Computed values

Compound & Space group & Functional & Result & measured \\
\hline
AlAgCu$_2$Sc$_4$ & R$\bar{3}$m, #166 & r2SCAN & scandium 3d occupation number per atom 1.9; DOS-weighted average of E − E$_F$ over occupied Sc 3d states -1.77 eV; copper 3d occupation number per atom 9.7; DOS-weighted average of E − E$_F$ over occupied Cu 3d states -3.18 eV; silver 4d occupation number per atom 9.7; DOS-weighted average of E − E$_F$ over occupied Ag 4d states -5.67 eV & - \\
CoPuF5 & C2/c & r2SCAN+U & heat of formation -3.32 eV per atom & - \\
Mn4O7 & P-1 & r2SCAN+U & elastic stiffness constant C$_{45}$ -14.1 GPa; elastic stiffness constant C$_{46}$ -1.7 GPa; elastic stiffness constant C$_{56}$ -7.7 GPa & - \\
PuCuBaS$_3$ & Cmcm, #63 & r2SCAN shifted to the HSE06 gap & static refractive index n(0) 2.59; ε$_{inf}$ 6.68; n(589 nm) 2.49; static electronic birefringence 0.217; Δn(589 nm) 0.676; threshold energy for direct absorption of 1 per micrometer 1.52 eV & - \\
Cs3AcU2S9 & P-3m1 & r2SCAN+rVV10 & V$_{zz}$(Ac) -6.00 ×10²¹ V/m²; η of the EFG at Ac 0.00 & - \\
Y$_4$N$_2$Se$_2$S & C2/m, #12 & r2SCAN & average atomic basin volume of yttrium from Bader analysis 14.8 Å³; average atomic basin volume of nitrogen from Bader analysis 19.2 Å³; average atomic basin volume of selenium from Bader analysis 37.5 Å³; average atomic basin volume of sulfur from Bader analysis 27.7 Å³ & - \\
Gd2Mo3O12 & C2/c & r2SCAN shifted to the HSE06 gap & static refractive index n(0) 2.12; ε$_{inf}$ 4.50; n(589 nm) 2.18; static electronic birefringence 0.091; Δn(589 nm) 0.101; Abbe number 26 & Gd2Mo3O12 (phase not stated): refractive index = 1.8141 (single crystal, at 1064 nm, least principal value) \\
BiAlO3 & P4mm & r2SCAN & V$_{zz}$(Bi) -19.5 ×10²¹ V/m²; η of the EFG at Bi 0.00; magnitude of the Bi quadrupole coupling constant 199 MHz; highest Bi NQR frequency 33.2 MHz; V$_{zz}$(Al) -0.048 ×10²¹ V/m²; η of the EFG at Al 0.00 & - \\
Mn$_2$Cr$_3$V & Cm, #8 & r2SCAN & logarithmic volume derivative of the magnetic moment 1.44; bulk modulus 81.9 GPa & - \\
SnGa$_6$Zn$_2$ & C2/m, #12 & r2SCAN & worst-axis ρ$_{0λ}$ 11.1 ×10⁻¹⁶ Ω m² & - \\
InRuSc$_2$C & P4/mmm, #123 & r2SCAN & V$_{zz}$(C) -2.22 ×10²¹ V/m²; η of the EFG at C 0.00 & - \\
RbLuGeS3 & P21/m & r2SCAN+rVV10 & m$_e$* 0.51 m0 & - \\